Computed values

Crystal; System; Method; Remark; Result
melt-quenched amorphous InGaZnO4 (quench rate 3 K/ps); "O atom (bonded to 1 In, 1 Ga and 2 Zn; 2.90 Å from the defect) at an O vacancy holding one H (charge +1; as H on metal; the missing O was bonded to 3 Ga; nearest metals Ga at 1.6 Å, Ga at 2.1 Å, Ga at 2.7 Å, Ga at 2.8 Å and In at 3.3 Å)"; HSE06 on r2SCAN geometries; "such values missed their lab check; a learned potential made the glass; includes a lasting rearrangement of the glass"; NQCC C_Q for ¹⁷O -2.67 MHz
amorphous mixed oxide of indium, gallium and zinc in the atomic proportions 1:2:1; "O atom (bonded to 3 Ga; 2.82 Å from the defect) at interstitial H (charge +1; as a hydroxyl; nearest metals Ga at 2.4 Å, Ga at 2.4 Å, Ga at 2.7 Å, Ga at 2.8 Å and Ga at 3.2 Å)"; LAK on r2SCAN geometries; "such values missed their lab check; a learned potential made the glass; includes a lasting rearrangement of the glass"; NQCC C_Q for ¹⁷O 4.58 MHz
amorphous mixed oxide of indium, gallium and zinc in the atomic proportions 2:1:1; O atom (bonded to 4 In at 2.04 to 2.35 Å), defect-free, melt-quenched sample 6; r2SCAN meta-GGA; "such values missed their lab check; a learned potential made the glass"; "NQCC C_Q for ¹⁷O -2.38 MHz; quadrupolar asymmetry 0.14"
amorphous mixed oxide of indium, gallium and zinc in the atomic proportions 2:2:1; O atom (bonded to 2 Ga and 1 Zn at 1.85 to 2.05 Å), defect-free, melt-quenched sample 1; r2SCAN meta-GGA; "such values missed their lab check; a learned potential made the glass"; "NQCC C_Q for ¹⁷O 4.33 MHz; quadrupolar asymmetry 0.83"
amorphous In-Ga oxide (In:Ga = 1:5); O atom (bonded to 1 In and 2 Ga at 1.82 to 2.20 Å), defect-free, quenched sample 2; HSE06 on r2SCAN geometries; "such values missed their lab check; a learned potential made the glass"; NQCC C_Q for ¹⁷O 6.55 MHz
amorphous InGaO_x (In/Ga = 1/1); "O atom (bonded to 1 In and 2 Ga; 1.95 Å from the defect) at interstitial H (charge +1; as a hydroxyl; nearest metals Ga at 2.4 Å, In at 2.7 Å, Ga at 3.0 Å, Ga at 3.0 Å and In at 3.1 Å)"; LAK on r2SCAN geometries; "such values missed their lab check; a learned potential made the glass"; NQCC C_Q for ¹⁷O 4.38 MHz